Simulation summary

Calculations on Al3Au3Zr2Sc [No. 38] (under biaxial strain of +2% in the (001) plane, other dimensions fixed) with hybrid DFT (HSE06) yield a calculated bandgap energy of 0.00 eV. Calculations on CoCs2F6 [No. 225] with hybrid DFT (HSE06) yield a largest single-site spin moment (m_max) of 0.992 μ_B. Calculations on VCsN2 [No. 227] with DFT-PBEsol yield a calculated bandgap energy of 0.56 eV. With PBEsol+DMFT, we obtain for ZnCo3Mn5Nb3 [No. 156] (uniaxial [0001] strain of -1.5%) a largest local d moment surviving at long times in the paramagnet of 0.766 μ_B, a max. d-shell μ_inst of 2.158 μ_B and a mass enhancement m*/m of 1.550. Calculations on CoSi2 [No. 140] with PBEsol+DMFT yield a calculated bandgap energy of 0.00 eV. Calculations on MgSiS3 [No. 15] with DFT-PBEsol yield a calculated bandgap energy of 1.99 eV. Calculations on PbV12As3 [No. 202] with DFT (r2SCAN) yield a calculated density of 7.909 g/cm^3, a ⟨d_NN⟩ of 2.415 Å, an a of 9.569 Å and an average nearest-neighbor distance at the 12-coordinate Pb site of 2.757 Å. Calculations on CrGaBr2F [P4/mmm] (no spin) with WC (remark: doubtful: it includes the strain energy of another functional's geometry) yield an energy relative to the FM-initialized state of 1898 meV per Cr atom.